Calculations on WN in P63mc, hexagonal with PBE (remark: doubtful: it includes the strain energy of another functional's geometry) yield an E_form of -0.09 eV atom⁻¹. Measurements on WN (δ, WC-type, P-6m2) find a formation enthalpy of -24.5 kJ/mol, or -0.127 eV/atom (298 K).
With PW91, we obtain for a 2D slab of GaTe an electron affinity (EA) of 3.92 eV.
With PBE, we obtain for InAlPSb in P-4m2 (-1% uniaxial strain along [100]) a calculated bandgap of 0.17 eV.
With PBE, we obtain for B2 RhAl (at 2.5 GPa) an electronic density of states near the Fermi level (within about 0.2 eV) of 0.276 states/eV per atom and a mean carrier speed at the Fermi energy of 5.606 10⁵ m/s.
Calculations on Cu2ScAlO4 in P-3m1 with GW (G0W0 from PBEsol) yield a calculated lowest direct bandgap of 3.535 eV.
With LAK, we obtain for MoFe2B4 in Immm, orthorhombic (uniaxial [001] strain of -0.75%) (remark: doubtful: the cells may be in different spin or electronic states, so their differences needn't come from the stated change) a magnetic moment per atom of 0.40 μB per atom.
With PBE, we obtain for Ni3SSe2 in Cmcm, orthorhombic a cell volume per atom of 17.4 Å³/atom.
With PBEsol, we obtain for PbHgZn2Te4 in Cm, monoclinic a reciprocal of the direction-averaged inverse hole effective mass of 0.246 m_e.
With PET-OMat-S (machine-learned potential), we obtain for BAl4As3Sb2 in R3m, rhombohedral an elastic tensor component C44 of 28.52 GPa.
Calculations on HfZr2VO8 in P-4m2, tetragonal with PET-OMat-S (machine-learned potential) (remark: without LO-TO splitting) yield a highest-frequency Γ mode without LO–TO splitting of 663 cm⁻¹.
With r2SCAN, we obtain for SnSi4Ge5 in I-4m2 (remark: doubtful: it includes the strain energy of another functional's geometry) an E_form of 0.06 eV atom⁻¹.
With SevenNet-l3i5 (machine-learned potential), we obtain for Pb3S2Se in I4/mmm, tetragonal a K0 of 50 GPa.